DFT results

Calculations on bismuth on the tellurium site in Ge4S2SeTe (Pm, #6) (sublattice concentration 1/4) with r²SCAN+rVV10 yield a unit-cell parameter a of 4.504 angstrom, a b-axis lattice constant of 3.782 angstrom, a c lattice constant of 11.15 angstrom, an average distance from the dopant site to its 3 nearest neighbors of 2.790 angstrom and a change in average atomic volume of 0.296 %.

With PBEsol, we obtain for scandium on the tantalum site in L12 TaCo3 (sublattice concentration 1/8) a unit-cell parameter a of 3.593 angstrom, an average distance from the dopant site to its 12 nearest neighbors of 2.566 angstrom and a change in average atomic volume of 0.282 %.